First-principles data

- clean Cu(111) surface, surface Cu atom (bonded to 9 Cu, and to Sn of the adsorbate; level with the adsorbate-free surface's top heavy atom; one of 2 alike) beside intact adsorbed Sn(NMe2)4, coverage 0.67 per nm²: PBEsol ΔSCF on r2SCAN+rVV10 geometries (remark: its lab check passed, but had no case like this; partly dissociated, with a bond stretched by over 18%; at best metastable, as a reacted form is lower) Cu 2p3/2 core-level binding energy (CLBE, Fermi-level reference, aligned to one measured peak) 932.77 eV, Cu 2p3/2 relative binding energy (substrate line set to zero) -0.04 eV
- clean (100)-oriented TiN surface, Cl atom (in Cl3Si; bonded to Si; one of 2 alike) of the adsorbed product of the step Si2Cl6 → SiCl3* + SiCl3* (SiCl3 = trichlorosilyl), coverage 0.86 per nm²: PBEsol ΔSCF on r2SCAN+rVV10 geometries (remark: not checked against measurements; the product may have lower forms; a charge-transfer final state, so the main line may lie higher) Cl 2p3/2 binding energy shift relative to Cl bonded to Si in gas-phase Si₂Cl₆ (work function of the adsorbate-free surface added) -3.75 eV